formula	theory	result
Fm-3m Na2O(110) on F-43m CdTe(110)	r²SCAN+rVV10 with HSE06 band edges	valence band lineup (Na₂O measured from CdTe) -1.05 eV; conduction band lineup (Na₂O measured from CdTe) 1.26 eV
P6₃/mmc MoTe₂(0001)/P3̄m1 MgCl₂(0001) stack	r²SCAN+rVV10 with HSE06 band edges	valence band lineup (MoTe₂ measured from MgCl₂) 3.89 eV; conduction band lineup (MoTe₂ measured from MgCl₂) -1.90 eV
Pna2₁ MgSiN₂(010)/Pnna GeAsSe(001) stack	r²SCAN+rVV10 with HSE06 band edges	valence band lineup (MgSiN₂ measured from GeAsSe) -0.176 eV; conduction band lineup (MgSiN₂ measured from GeAsSe) 3.13 eV
Fm3̄m CaS(100)/P4̄m2 Si₃Ge(110) [diamond structure (100)] stack	r²SCAN+rVV10 with HSE06 band edges	valence band lineup (CaS measured from Si₃Ge) -2.31 eV; conduction band lineup (CaS measured from Si₃Ge) 0.261 eV
R-3m CdCl2(0001) on Fm-3m BaS(100)	r²SCAN+rVV10 with HSE06 band edges	valence band lineup (CdCl₂ measured from BaS) -3.87 eV; conduction band lineup (CdCl₂ measured from BaS) -2.07 eV
R3̄m YOF(0001)/F4̄3m GaN(111)A stack	r²SCAN+rVV10 with HSE06 band edges	valence band lineup (YOF measured from GaN) -1.75 eV; conduction band lineup (YOF measured from GaN) 1.91 eV
Fm-3m Li2O(111) on P-3m1 BaMg2Bi2(0001), fit 2	r²SCAN+rVV10 with HSE06 band edges	valence band lineup (Li₂O measured from BaMg₂Bi₂) -3.37 eV; conduction band lineup (Li₂O measured from BaMg₂Bi₂) 2.73 eV
Fm-3m LaN(100) on R-3m RbLaO2(0001), fit 2	r²SCAN+rVV10 with HSE06 band edges	valence band lineup (LaN measured from RbLaO₂) -0.305 eV; conduction band lineup (LaN measured from RbLaO₂) -4.41 eV
Pnma BeAl2O4(101) on 4H SiC(11-20)	r²SCAN+rVV10 with HSE06 band edges	valence band lineup (BeAl₂O₄ measured from SiC) -2.00 eV; conduction band lineup (BeAl₂O₄ measured from SiC) 3.26 eV
P4₁2₁2 SiO₂(100)/F4̄3m ZnSe(110) stack	r²SCAN+rVV10 with HSE06 band edges	valence band lineup (SiO₂ measured from ZnSe) -2.35 eV; conduction band lineup (SiO₂ measured from ZnSe) 2.86 eV
P6₃/mmc MoTe₂(0001)/R3m InSe(0001) stack	r²SCAN+rVV10 with HSE06 band edges	valence band lineup (MoTe₂ measured from InSe) 0.524 eV; conduction band lineup (MoTe₂ measured from InSe) 0.609 eV
Fm-3m RbF(100) on C2221 BaNb2O6(021)	r²SCAN+rVV10 with HSE06 band edges	valence band lineup (RbF measured from BaNb₂O₆) -1.05 eV; conduction band lineup (RbF measured from BaNb₂O₆) 2.35 eV
P3̄m1 MgCl₂(0001)/R3̄m GeSb₂Te₄(0001) stack	r²SCAN+rVV10 with HSE06 band edges	valence band lineup (MgCl₂ measured from GeSb₂Te₄) -4.38 eV; conduction band lineup (MgCl₂ measured from GeSb₂Te₄) 2.39 eV
Pnma CaTiO₃(001)/F4̄3m GaP(110) stack	r²SCAN+rVV10 with HSE06 band edges	valence band lineup (CaTiO₃ measured from GaP) -3.41 eV; conduction band lineup (CaTiO₃ measured from GaP) -1.70 eV
R3̄m YOF(0001)/P6₃/mmc WSe₂(0001) stack	r²SCAN+rVV10 with HSE06 band edges	valence band lineup (YOF measured from WSe₂) -2.43 eV; conduction band lineup (YOF measured from WSe₂) 2.82 eV
P-3m1 La2O3(0001) on P3121 BaZnO2(10-10)	r²SCAN+rVV10 with HSE06 band edges	valence band lineup (La₂O₃ measured from BaZnO₂) -0.466 eV; conduction band lineup (La₂O₃ measured from BaZnO₂) 0.828 eV
Fm3̄m LiBr(100)/P4̄m2 Ga₂AsP(100) [zincblende (110)] stack, fit 2	r²SCAN+rVV10 with HSE06 band edges	valence band lineup (LiBr measured from Ga₂AsP) -2.47 eV; conduction band lineup (LiBr measured from Ga₂AsP) 1.90 eV
Fm3̄m BaF₂(110)/Pnma ScAlO₃(001) stack	r²SCAN+rVV10 with HSE06 band edges	valence band lineup (BaF₂ measured from ScAlO₃) -3.42 eV; conduction band lineup (BaF₂ measured from ScAlO₃) -1.12 eV
Fm3̄m NaF(100)/Fm3̄m CaTe(100) stack	r²SCAN+rVV10 with HSE06 band edges	valence band lineup (NaF measured from CaTe) -5.63 eV; conduction band lineup (NaF measured from CaTe) 1.18 eV
R-3c Ga2O3(0001) on I4/mmm Ca2ZnN2(001)	r²SCAN+rVV10 with HSE06 band edges	valence band lineup (Ga₂O₃ measured from Ca₂ZnN₂) -4.23 eV; conduction band lineup (Ga₂O₃ measured from Ca₂ZnN₂) -1.19 eV
P6₃mc BeO(101̄0)/Cmc2₁ Ge₂ON₂(010) stack	r²SCAN+rVV10 with HSE06 band edges	valence band lineup (BeO measured from Ge₂ON₂) -1.45 eV; conduction band lineup (BeO measured from Ge₂ON₂) 3.69 eV
F4̄3m SiC(110)/P6₃/mmc BaAgSb(112̄0) stack	r²SCAN+rVV10 with HSE06 band edges	valence band lineup (SiC measured from BaAgSb) -1.28 eV; conduction band lineup (SiC measured from BaAgSb) 0.589 eV
Pnma Ca₃AsN(100)/Pm3̄m Ca₃PN(110) stack	r²SCAN+rVV10 with HSE06 band edges	valence band lineup (Ca₃AsN measured from Ca₃PN) 0.00498 eV; conduction band lineup (Ca₃AsN measured from Ca₃PN) 0.0173 eV
Fm3̄m LiF(100)/P4/nmm AgLaOS(001) stack, fit 2	r²SCAN+rVV10 with HSE06 band edges	valence band lineup (LiF measured from AgLaOS) -5.36 eV; conduction band lineup (LiF measured from AgLaOS) 4.09 eV